Crystal	Symmetry	Functional	Result
triclinic Tm₄(Te₄O₁₀)(SO₄)₄	P-1	r2SCAN	electrons per atom (filled shells, Tm 5d) 1.2; band centre from the valence band top (filled shells, Tm 5d) -3.63 eV; electrons per atom (filled shells, Te 5s) 1.4; band centre from the valence band top (filled shells, Te 5s) -7.62 eV; electrons per atom (filled shells, Te 5p) 1.9; band centre from the valence band top (filled shells, Te 5p) -3.67 eV
cubic Sc₃SnB	Pm-3m	r2SCAN	electrons per atom (filled shells, Sc 3d) 1.8; band centre from the Fermi level (filled shells, Sc 3d) -1.64 eV; electrons per atom (filled shells, Sn 5s) 1.5; band centre from the Fermi level (filled shells, Sn 5s) -7.35 eV; electrons per atom (filled shells, Sn 5p) 3.5; band centre from the Fermi level (filled shells, Sn 5p) -2.07 eV
triclinic C₂H₁₄F₄N₂O₂V	P-1	r²SCAN+U+rVV10	electrons per atom (filled shells, C 2p) 3.1; band centre from the valence band top (filled shells, C 2p) -6.00 eV; electrons per atom (filled shells, O 2p) 4.8; band centre from the valence band top (filled shells, O 2p) -3.88 eV; electrons per atom (filled shells, F 2p) 5.6; band centre from the valence band top (filled shells, F 2p) -4.37 eV
monoclinic C₄H₁₄Cl₄CuN₂	P2₁/c	r²SCAN+rVV10	electrons per atom (filled shells, C 2p) 3.0; band centre from the valence band top (filled shells, C 2p) -5.05 eV; electrons per atom (filled shells, Cl 3p) 5.6; band centre from the valence band top (filled shells, Cl 3p) -1.95 eV
monoclinic ThWO₄(TeO₃)	P2₁/c	r2SCAN	electrons per atom (filled shells, Th 6d) 1.3; band centre from the valence band top (filled shells, Th 6d) -3.36 eV; electrons per atom (filled shells, Th 5f) 0.6; band centre from the valence band top (filled shells, Th 5f) -2.20 eV; electrons per atom (filled shells, W 5d) 3.1; band centre from the valence band top (filled shells, W 5d) -4.12 eV
Rb2ThSi3O9	P63/m	r2SCAN	electrons per atom (filled shells, Si 3p) 0.9; band centre from the valence band top (filled shells, Si 3p) -3.95 eV; electrons per atom (filled shells, O 2p) 5.1; band centre from the valence band top (filled shells, O 2p) -2.15 eV
orthorhombic LaY₄S₆	Cmcm	r2SCAN	electrons per atom (filled shells, La 5d) 1.7; electrons per atom (filled shells, La 4f) 0.2; band centre from the Fermi level (filled shells, La 4f) -3.04 eV; electrons per atom (filled shells, Y 4d) 2.0; electrons per atom (filled shells, S 3p) 4.7; band centre from the Fermi level (filled shells, S 3p) -4.81 eV
trigonal LaGaGe₂	P-3m1	r2SCAN	electrons per atom (filled shells, Ga 4p) 1.8; band centre from the Fermi level (filled shells, Ga 4p) -4.28 eV; electrons per atom (filled shells, Ge 4s) 1.3; band centre from the Fermi level (filled shells, Ge 4s) -8.75 eV; electrons per atom (filled shells, Ge 4p) 2.8; band centre from the Fermi level (filled shells, Ge 4p) -3.17 eV
monoclinic Tl₂AgTaS₄	P2₁/c	r²SCAN+rVV10	electrons per atom (filled shells, Tl 6s) 1.9; band centre from the valence band top (filled shells, Tl 6s) -3.99 eV; electrons per atom (filled shells, Tl 6p) 0.9; electrons per atom (filled shells, Ag 4d) 9.8; band centre from the valence band top (filled shells, Ag 4d) -3.24 eV; electrons per atom (filled shells, Ta 5d) 3.6
ammonium bromide phase IV	-	r²SCAN+rVV10	electrons per atom (filled shells, N 2p) 4.2; band centre from the valence band top (filled shells, N 2p) -7.80 eV; electrons per atom (filled shells, H 1s) 0.5; band centre from the valence band top (filled shells, H 1s) -7.80 eV; electrons per atom (filled shells, Br 4p) 5.7; band centre from the valence band top (filled shells, Br 4p) -0.78 eV
rhombohedral V₂CTe₂	R-3m	r²SCAN+rVV10	electrons per atom (filled shells, V 3d) 3.9; band centre from the Fermi level (filled shells, V 3d) -2.53 eV; electrons per atom (filled shells, C 2p) 3.4; band centre from the Fermi level (filled shells, C 2p) -4.12 eV; electrons per atom (filled shells, Te 5s) 1.8; band centre from the Fermi level (filled shells, Te 5s) -11.64 eV
AgMoSbO6	P-31c	r2SCAN	electrons per atom (filled shells, Sb 5p) 1.0; band centre from the valence band top (filled shells, Sb 5p) -5.96 eV; electrons per atom (filled shells, O 2p) 4.9; band centre from the valence band top (filled shells, O 2p) -3.79 eV